Simulation summary

La2YZn2Ga2 (R-3m) by r2SCAN meta-GGA => 5d-projected local density of states at the Fermi level per eV per lanthanum atom 1.03, 4f-projected local density of states at the Fermi level per eV per lanthanum atom 0.16, 4d-projected local density of states at the Fermi level per eV per yttrium atom 1.34, 3d-projected local density of states at the Fermi level per eV per zinc atom 0.013, 4s-projected local density of states at the Fermi level per eV per gallium atom 0.015, 4p-projected local density of states at the Fermi level per eV per gallium atom 0.23